At the r2SCAN level, Ni3P-type Ta₃Ge (temperature: 600 K) (remark: metallic, and in good metals electrons carry most of the heat; the lattice part leaves out scattering by electrons, so may be too high) shows a lattice heat conductivity of 2.8 W/m-K, an isotopically pure lattice thermal conductivity of 2.8 W/m-K, a lattice thermal conductivity at a crystallite size of 100 nm of 2.0 W/m-K, a lattice thermal diffusivity αL of 1.2 mm²/s, a volumetric specific heat at constant volume of 2.37 MJ/(m³ K) and a heat-capacity-weighted phonon–phonon linewidth in per cent of frequency of 1.5.

At the r²SCAN + SOC level, n-type conduction in CaNa₂P₂O₇ (space group P1̄, no. 2) shows a thermopower S with 1e+18 carriers/cm³ at 600 K of -502 μV K⁻¹, a thermopower S with 1e+19 carriers/cm³ at 600 K of -306 μV K⁻¹ and a thermopower S with 1e+20 carriers/cm³ at 600 K of -130 μV K⁻¹.